First-principles data

## Y₂CuAgSn (space group Amm2, No. 38), at 4 GPa
GGA-PBEsol results
softest optical mode frequency at q = 0 (negative if unstable): 80.39 1/cm

## Sn₂SeTe (space group Pmmn, No. 59)
r²SCAN results
mean density of states in a window of roughly ±0.2 eV centred on EF: 0.127 states/eV per atom

## Cd₃SeTe₂ (space group Pmm2, No. 25)
vdW-DF3-opt2 results
remark: doubtful: it includes the strain energy of another functional's geometry
E_f: -0.4 eV atom⁻¹

## MgSn₂As₂ (space group Cmc2₁, No. 36)
HSE results
calculated Eg: 0.0 eV

## V₃B₄ (space group Immm, No. 71), +2% uniaxial strain along [100]
SOGGA11 results
mean density of states in a window of roughly ±0.2 eV centred on EF: 0.473 states/eV per atom
strain energy per atom: 5.521 meV/atom
applied uniaxial stress (σ > 0 for tension): 10.08 GPa

## CdPbF₆ (space group R3̄, No. 148)
r²SCAN results
volume: 16 A^3/atom

## CdGe3I8 (space group R-3m)
TPSS results
remark: doubtful: it includes the strain energy of another functional's geometry
energy of mixing ΔE_mix (reference states: GeI₂ and CdI₂, both in space group R3̄m): 3.613 meV/atom

## Au₂Cu₂In (space group C2/m, No. 12)
SevenNet-l3i5 (machine-learned potential) results
volume: 16 A^3/atom

## Ni2GeO4 (space group Fd-3m), at 4 GPa
HSE results
remark: without LO-TO splitting
top zone-centre optical mode: 790 1/cm

## CdZnTe₂ (space group Pmm2, No. 25), +1% biaxial strain in the (001) plane
bond-order (force field) results
strain energy per atom: 1.055 meV/atom
mean in-plane stress (negative in compression): 0.550 GPa

## RbBaAgVSe₄ (space group I4̄, No. 82)
r²SCAN results
theoretical density: 4.816 g/cm^3
mean nearest-neighbour distance: 2.637 Å
length of lattice vector a: 7.788 Å
c: 7.931 Å
⟨d⟩ from the Rb site to its 4 NNs: 3.270 Å

## In6AlN7 (space group R3m)
PET-OMat-S (machine-learned potential) results
softest optical mode frequency at q = 0 (negative if unstable): 42.82 1/cm
isotropic average of the lattice thermal conductivity tensor at 300 K: 44.06 W m-1 K-1
lattice thermal conductivity perpendicular to the c axis at 300 K: 48.09 W m-1 K-1
c-axis κ_lat at 300 K: 35.99 W m-1 K-1
mean phonon thermal conductivity κph at 300 K, excluding phonon-isotope scattering: 44.37 W m-1 K-1